Computed values

According to r2SCAN+SOC, Sn incorporated on the Al sublattice (site 3 of 4) in Al₄NP₃ [Cm, #8] (1 out of 16) (remark: doubtful: it includes the strain energy of another functional's geometry) has a substitutional energy of 2.51 eV. At the r²SCAN level, Cd incorporated on the In sublattice in InAu₅Sb₂ [P2₁/m, #11] (1 out of 4) shows a substitutional energy of 0.17 eV. At the r²SCAN level, Al substituting for Zn in La2ZnN2 [I4/mmm] (1 in 5) shows a substitutional energy of -0.85 eV. At the PET-MAD-S 1.6 (machine-learned potential) level, Sb incorporated on the Te sublattice (site 4 of 7) in Cd₂Hg₄ZnTe₇ [Cm, #8] (1 out of 21) shows a substitutional energy of 1.48 eV. According to HSE06, Co substituting for Ru in RuRhNi2Al4 [P4/mmm] (1 in 4) (remark: doubtful: it includes the strain energy of another functional's geometry) has a substitutional energy of 0.20 eV. According to r²SCAN, Nb incorporated on the Al sublattice in wurtzite aluminium nitride [P6₃mc, #186] (1 out of 24) has a substitutional energy of 4.01 eV. At the r2SCAN+rVV10 level, Li incorporated on the In sublattice in φ-AgIn₂ (1 out of 16) shows a substitutional energy of -0.36 eV. According to r2SCAN+rVV10, Pb incorporated on the As sublattice (3-fold site) in As₃Se₂ [R3̄m, #166] (1 out of 21) has a substitutional energy of -0.47 eV. According to PET-OMat-S (machine-learned potential), Na incorporated on the Al sublattice in calcium titanate-type magnesium aluminium oxide (1 out of 12) has a substitutional energy of 7.66 eV. According to r2SCAN+rVV10, Y substituting for Sc in ScNi4As2 [P42/mnm] (1 in 4) has a substitutional energy of -0.29 eV. At the r2SCAN+SOC level, Pd incorporated on the Pt sublattice (site 2 of 2) in La₃IrPt₂ [C2/m, #12] (1 out of 12) (remark: doubtful: it includes the strain energy of another functional's geometry) shows a substitutional energy of 0.74 eV. At the GGA-PBEsol level, Sb incorporated on the Te sublattice (site 3 of 3) in Cu₂SiTe₃ [Cc, #9] (1 out of 18) shows a substitutional energy of 0.76 eV. According to r2SCAN+SOC, Sn incorporated on the Zr sublattice in K₂ZrTaO₆ [Fm3̄m, #225] (1 out of 4) has a substitutional energy of 5.86 eV. At the PET-OMat-S (machine-learned potential) level, Ge incorporated on the Sn sublattice in Sr2PbO4-type dicadmium stannate (1 out of 4) shows a substitutional energy of 0.31 eV. At the HSE06 level, Ag incorporated on the Ge sublattice in GeBi₂Te₄ [R3̄m, #166] (1 out of 4) (remark: doubtful: it includes the strain energy of another functional's geometry) shows a substitutional energy of 0.33 eV. At the GGA-PBEsol level, Sb substituting for Ge in YRu2Ge2 [I4/mmm] (1 in 10) shows a substitutional energy of 0.65 eV. At the r2SCAN+rVV10 level, In incorporated on the Cd sublattice (site 3 of 3) in ordered Mg₀.₁₂₅Cd₀.₈₇₅Te [I4̄2m, #121] (1 out of 14) (remark: doubtful: it includes the strain energy of another functional's geometry) shows a substitutional energy of 1.02 eV. According to MACE-MPA-0+D3(BJ) (machine-learned potential), Ge incorporated on the As sublattice in Sr₂SbSnAs [P1̄, #2] (1 out of 6) has a substitutional energy of 1.46 eV. At the SCAN+rVV10 level, Ta substituting for In (6-fold site) in Pt2In3 [P-3m1] (1 in 18) (remark: doubtful: it includes the strain energy of another functional's geometry) shows a substitutional energy of 0.86 eV. At the HSE06 level, Se substituting for C in 2H-SiC [P63mc] (1 in 36) (remark: doubtful: it includes the strain energy of another functional's geometry) shows a substitutional energy of 6.40 eV. At the r2SCAN+SOC level, Zr incorporated on the Ti sublattice in TiPtSi [Pnma, #62] (1 out of 8) shows a substitutional energy of -0.34 eV. At the optB88-vdW level, Li incorporated on the Sn sublattice in berndtite (stannic sulfide) [P3̄m1, #164] (1 out of 9) (remark: doubtful: it includes the strain energy of another functional's geometry) shows a substitutional energy of 1.86 eV. At the r2SCAN+SOC level, In incorporated on the Zn sublattice in BaLaAu₂Zn₂ [P3̄m1, #164] (1 out of 8) shows a substitutional energy of -0.13 eV. According to HSE06, P incorporated on the S sublattice (site 1 of 2) in ordered CdS₀.₆Se₀.₄ [Cm, #8] (1 out of 9) (remark: doubtful: it includes the strain energy of another functional's geometry) has a substitutional energy of 2.79 eV. At the PET-OMat-S (machine-learned potential) level, In substituting for Sn in Ag2HgSnS4 [Pmn21] (1 in 4) shows a substitutional energy of 0.01 eV. According to HSE06, Pd substituting for Co in CoNiAs [F-43m] (1 in 8) has a substitutional energy of -0.49 eV. At the OFR2 level, Au incorporated on the Rh sublattice (site 1 of 2) in IrRh₃ [I4/mmm, #139] (1 out of 24) (remark: doubtful: it includes the strain energy of another functional's geometry) shows a substitutional energy of 0.72 eV. According to r²SCAN, Cd incorporated on the Fe sublattice in full-Heusler FeCo₂Ga (1 out of 8) has a substitutional energy of 2.51 eV. According to r²SCAN, Pb incorporated on the Mo sublattice in MoFe₂Al [Fm3̄m, #225] (1 out of 8) (remark: not the ground state; doubtful: it includes the strain energy of another functional's geometry) has a substitutional energy of 1.69 eV. At the HSE06 level, Ga incorporated on the Zn sublattice (site 2 of 2) in Sr₂AuZn₃ [Fmmm, #69] (1 out of 18) shows a substitutional energy of -0.46 eV. At the r²SCAN level, Sn incorporated on the Ru sublattice (site 2 of 2) in 6H-barium ruthenium trioxide [P6₃/mmc, #194] (1 out of 6) shows a substitutional energy of -1.31 eV. At the AM05 level, Hf incorporated on the Sb sublattice in Rb₃SbF₆ [R3, #146] (1 out of 4) (remark: doubtful: it includes the strain energy of another functional's geometry) shows a substitutional energy of -4.76 eV.